ωB97M-V without VV10//ωB97X-D3(BJ) run on gaseous ZnCl(OEt), name: chloro(ethoxo)zinc (remark: not checked against measurements) finished: static isotropic electronic polarizability α_iso = 9.86 Å3
ωB97M-V without VV10//ωB97X-D3(BJ) run on gaseous MoMe6, name: hexamethylmolybdenum (remark: not checked against measurements) finished: static isotropic electronic polarizability α_iso = 20.4 Å3